First-principles data

Task: estimate the HISS result for the H interstitial near the amorphous Al2O3/monolayer MoS2 interface (d = 2.4 Å from interface 1 into a-Al2O3, bonding: 1 O (q = +1), 1 H (q = -1)) (remark: one site in one model; a metastable level in HSE06; the defect moves or rebonds away from this site; the same calculation in HSE06 missed its lab check).
Answer: energy separation from the monolayer MoS2 VBM up to the (0/-1) transition level 1.36 eV

Task: estimate the r2SCAN+rVV10 result for the O interstitial near the amorphous SiO2/monolayer MoS2 interface (0.1 Å into the monolayer MoS2 from interface 1, bonded to 1 S at charge 0, bonded to 1 S at charge -2) (remark: one site in one model; one charge is only metastable; a charge may be bound only by the small cell; the same calculation in HSE06 missed its lab check).
Answer: energy separation from the monolayer MoS2 VBM up to the (0/-1) transition level 1.96 eV